Simulation summary

PBEsol+DMFT gives intermetallic NbW<sub>7</sub> (P4/mmm, No. 123) a long-time d-shell moment in the paramagnet (maximum over sites) of 0.029 μ_B, a largest instantaneous d-shell moment m<sub>inst</sub> of 1.692 μ_B and a quasiparticle mass enhancement factor m*/m<sub>b</sub> of 1.009.
DFT-HSE06 predicts that intermetallic CdCu (P4/mmm, No. 123) has an electronic density of states near the Fermi level (within about 0.2 eV) of 0.208 states/eV per atom and a mean Fermi speed of 17.16 10⁵ m/s.
DFT-HSE06 predicts that the sodium lithium platinum oxide NaLi<sub>3</sub>PtO<sub>4</sub> (Cm, No. 8) (Cm order with 58% unlike pairs) (remark: doubtful: a missing or small moment may come from starting with too little spin, or none) has a calculated E<sub>g</sub> of 0.48 eV.
PET-OMat-S (machine-learned potential) predicts that carbon diselenide (P-3m1, No. 164) (remark: doubtful: it includes the strain energy of another functional's geometry) has an E − E(Pbcn) of 656.3 meV/atom.
DFT-r2SCAN gives lead zirconate (R-3c, No. 167) (+3% shear strain between [1-100] and [0001]) a lowest photon energy hν with α ≥ 10 μm⁻¹ of 3.863 eV, a reflectance at 589 nm of 19.26 %, a n(589 nm) of 2.564, a 589 nm extinction coefficient of 0.000, a n(193 nm) of 2.557 and a 193 nm extinction coefficient of 1.851. Experimentally, unstrained PbZrO3 (Pbam) has a refractive index of 2.16 (at 589 nm, least principal value).
DFT-HSE06 gives Hf2CN (P4/nmm) an electronic density of states near the Fermi level (within about 0.4 eV) of 0.152 states/eV per atom.
DFT-PBEsol predicts that intermetallic Hg<sub>5</sub>Al<sub>2</sub> (C2/c, No. 15) has an electronic density of states near the Fermi level (within about 0.4 eV) of 0.343 states/eV per atom.
PBEsol+D3 gives Al6Si5 (R-3c) a calculated E<sub>g</sub> of 0.54 eV.
DFT-PBEsol predicts that aluminum arsenate (C222<sub>1</sub>, No. 20) (-2% biaxial strain in the (001) plane) has a harmonic mean of the directional hole effective masses of 2.643 m_0, an energy relative to the unstrained structure of 2.079 meV/atom and a mean biaxial stress (tension positive) of -0.776 GPa.
DD-r²SCANH gives C<sub>6</sub>H<sub>14</sub>O<sub>5</sub> (C2, No. 5) (at 4.5 GPa) a calculated E<sub>g</sub> of 9.89 eV.
GFN1-xTB (tight binding) gives zeta-Fe2N-type CV<sub>2</sub> (+2% uniaxial strain along [100]) an energy relative to the unstrained structure of 3.071 meV/atom and a σ<sub>uniaxial</sub> (tensile > 0) of 2.265 GPa.
MS-PBEl gives Fe2Co2Al3Si (P4/mmm) an electronic density of states near the Fermi level (within about 0.2 eV) of 0.573 states/eV per atom, a DOS spin polarization near E<sub>F</sub> of -23.91 % and a maximum atom-resolved spin moment of 0.455 μ_B.